DFT results

Q: What does DD-r2SCANH give for Sr3Sn2O7 (Cmmm) (in the Ba3Sn2O7 lattice)?
A: The calculated direct band gap is 4.838 eV.

Task: estimate the HISS+SOC result for TaPt2SSe5 (P3m1) (under 1 GPa pressure).
Answer: calculated E_gap 0.00 eV

Q: What does LDA give for SnPb2O4 (P1) ((001)-plane biaxial strain: +4.5%, cell clamped out of plane)?
A: The energy difference ΔE with respect to the unstrained lattice is 26.40 meV per atom and the mean in-plane stress σ∥ (positive = tensile) is 5.168 GPa.

Task: estimate the PET-OMAD-S (machine-learned potential) result for TaRuN (P4/nmm).
Answer: compression modulus 302 GPa

Q: What does MACE-MPA-0 (machine-learned potential) give for Hf3Ru2Pd (P4/mmm)?
A: The compression modulus is 160 GPa.

Q: What does r²SCAN give for IrPdCuAl (F-43m) (under uniaxial strain of -1% in the [110] direction)?
A: The theoretical density is 12.16 g/cm³, the mean nearest-neighbour distance is 2.576 angstrom, the shortest Cu nearest-neighbour distance is 2.577 angstrom, the d_max from Cu to its first coordination shell is 2.591 angstrom and the average strain perpendicular to the loading direction is 0.345 %.

Task: estimate the PET-OMat-S (machine-learned potential) result for tetragonal perovskite strontium hafnium oxide ((100)-plane biaxial strain: +3%).
Answer: average volume per atom 14.4 Å^3/atom

Q: What does r²SCAN give for Au2HgGeS2Te2 (Fmm2)?
A: The average volume per atom is 27.1 Å^3/atom.